DFT results

We ran r²SCAN ΔSCF on r²SCAN+rVV10 geometries on a surface Si atom (bonded to Cl, Si and Ge, and to 2 F of the adsorbate; 1.7 Å below the adsorbate-free surface's top heavy atom) beside reacted XeF2 (split into Xe (with no bond to the surface), F (on Ge and Si) and F (on Si)) on Si0.5Ge0.5(100)-(2×1), with one Cl on each dimer atom (coverage 0.82 per nm²) (remark: its lab check passed, but had no case like this; one random arrangement of the alloy; other products may be lower) and found that its Si 2p3/2 binding energy (referenced to the vacuum level of the adsorbate-free surface, calibrated to one measured line) is 107.68 eV, its ΔBE(Si 2p3/2) vs. the substrate peak is 2.37 eV, its Si 2p3/2 BE shift from the substrate line (initial-state part only) is 1.64 eV and its Si 2p3/2 core-level shift from the substrate line (final-state part only) is 0.73 eV. We ran r²SCAN ΔSCF on r²SCAN+rVV10 geometries on a surface Si atom (bonded to 4 O, and to N of the adsorbate; 1.4 Å below the adsorbate-free surface's top heavy atom) beside intact adsorbed Zr(NMe2)4 on dehydrated a-SiO2 surface carrying free OH groups (1.4 per nm²) alongside strained, exposed Si atoms (at a coverage of 0.69/nm²) (remark: its lab check passed, but had no case like this; one small patch, and a learned potential made the glass; the surface is metastable, as it has a lower form) and found that its Si 2p3/2 binding energy (referenced to the vacuum level of the adsorbate-free surface, calibrated to one measured line) is 108.97 eV, its ΔBE(Si 2p3/2) vs. the substrate peak is 0.16 eV, its Si 2p3/2 BE shift from the substrate line (initial-state part only) is 0.65 eV and its Si 2p3/2 core-level shift from the substrate line (final-state part only) is -0.49 eV. We ran r²SCAN ΔSCF on r²SCAN+rVV10 geometries on a surface Si atom (bonded to 4 Ni and Si, and to O of the adsorbate; level with the adsorbate-free surface's top heavy atom) beside intact adsorbed tBuOH on pristine (010) facet of Pnma NiSi (smallest lattice constant b) (at a coverage of 0.89/nm²) (remark: its lab check passed, but had no case like this; the thin slab distorts; the surface is metastable, as it has a lower form) and found that its Si 2p3/2 core-level binding energy relative to EF (calibrated against one experimental peak) is 100.05 eV, its ΔBE(Si 2p3/2) vs. the substrate peak is 0.49 eV, its Si 2p3/2 BE shift from the substrate line (initial-state part only) is 0.37 eV and its Si 2p3/2 core-level shift from the substrate line (final-state part only) is 0.12 eV. When a Si atom (in C3H9Si; bonded to 3 C, and to O of the surface) of reacted SiMe3Cl (split into C3H9Si (on O) and Cl (on Hf)) on bare, unpassivated amorphous HfO2 (at a coverage of 0.84/nm²) is calculated with r²SCAN ΔSCF on r²SCAN+rVV10 geometries (remark: its lab check passed, but had no case like this; one small patch, and a learned potential made the glass; other products may be lower), the Si 2p3/2 binding energy (referenced to the vacuum level of the adsorbate-free surface, calibrated to one measured line) is 105.96 eV. When a Si atom (in Cl3Si; bonded to 3 Cl, and to S of the surface) of reacted SiCl4 (split into Cl3Si (on S and Zn) and Cl (on Zn)) on bare zinc-blende ZnS(110) (coverage 0.82 per nm²) is calculated with HSE06 ΔSCF on r²SCAN+rVV10 geometries (remark: its lab check passed, but had no case like this; other products may be lower), the Si 2p3/2 binding energy (referenced to the vacuum level of the adsorbate-free surface, calibrated to one measured line) is 108.16 eV. When a surface Si atom (bonded to 3 N, and to C of the adsorbate; 0.3 Å above the adsorbate-free surface's top heavy atom) beside reacted aniline (split into C6H6N (on Si) and H (on N)) on bare β-Si3N4(10-10) (coverage 0.76 per nm²) is calculated with PBEsol ΔSCF on r²SCAN+rVV10 geometries (remark: its lab check passed, but had no case like this; other products may be lower), the Si 2p3/2 binding energy (referenced to the vacuum level of the adsorbate-free surface, calibrated to one measured line) is 107.78 eV and the ΔBE(Si 2p3/2) vs. the substrate peak is 0.50 eV. We ran PBEsol ΔSCF on r²SCAN+rVV10 geometries on a Si atom (in H2ISi; bonded to 2 H and I, and to As of the surface) of reacted SiH2I2 (split into H2ISi (on As) and I (on Ga)) on clean (110) surface of GaAs (at a coverage of 0.74/nm²) (remark: its lab check passed, but had no case like this; other products may be lower) and found that its Si 2p3/2 binding energy (referenced to the vacuum level of the adsorbate-free surface, calibrated to one measured line) is 106.04 eV. When a Si atom (in Cl2HSi; bonded to H and 2 Cl, and to O of the surface) of reacted SiHCl3 (split into Cl2HSi (on O) and Cl (on La)) on hexagonal La2O3(0001) hydroxylated to 10.0 OH groups/nm² (at a coverage of 0.83/nm²) is calculated with PBEsol ΔSCF on r²SCAN+rVV10 geometries (remark: its lab check passed, but had no case like this; one of several forms of this termination; the surface is metastable, as it has a lower form; other products may be lower; a little less sure, as it converged slowly), the Si 2p3/2 binding energy (referenced to the vacuum level of the adsorbate-free surface, calibrated to one measured line) is 106.22 eV. When a Si atom (bonded to 4 Cl, and to O of the surface) of intact adsorbed SiCl4 on bare monoclinic ZrO2(-111) (coverage 0.75 per nm²) is calculated with r²SCAN ΔSCF on r²SCAN+rVV10 geometries (remark: its lab check passed, but had no case like this; at best metastable, as a reacted form is lower), the Si 2p3/2 binding energy (referenced to the vacuum level of the adsorbate-free surface, calibrated to one measured line) is 108.15 eV. We ran RPBE ΔSCF on r²SCAN+rVV10 geometries on a surface Si atom (bonded to 3 Co and 3 Si, and to O of the adsorbate; 0.1 Å below the adsorbate-free surface's top heavy atom) beside intact adsorbed tBuOH on clean Si-Co-Si trilayer-terminated CoSi2(111) (at a coverage of 0.91/nm²) (remark: its lab check passed, but had no case like this) and found that its Si 2p3/2 core-level binding energy relative to EF (calibrated against one experimental peak) is 99.72 eV and its ΔBE(Si 2p3/2) vs. the substrate peak is 0.23 eV. When a Si atom (in SiH3; bonded to 3 H, and to 3 Co of the surface) of the adsorbed product of the step SiH3(NiPr2) → SiH3* + NiPr2* on bare Co(0001) surface (at a coverage of 1.19/nm²) is calculated with r²SCAN ΔSCF on r²SCAN+rVV10 geometries (remark: its lab check passed, but had no case like this; the product may have lower forms), the Si 2p3/2 core-level binding energy relative to EF (calibrated against one experimental peak) is 99.66 eV. We ran PBEsol ΔSCF on r²SCAN+rVV10 geometries on a surface Si atom (bonded to O and 2 Si, and to O of the adsorbate; 1.4 Å below the adsorbate-free surface's top heavy atom) beside reacted HCHO (inserted into a surface Si-Si bond) on OH/H-terminated Si(100)-(2×1) (one of each per dimer, all OH on the same side of the dimer row) (at a coverage of 0.85/nm²) (remark: the surface is metastable, as it has a lower form; other products may be lower) and found that its Si 2p3/2 binding energy (referenced to the vacuum level of the adsorbate-free surface, calibrated to one measured line) is 105.21 eV and its ΔBE(Si 2p3/2) vs. the substrate peak is 1.50 eV.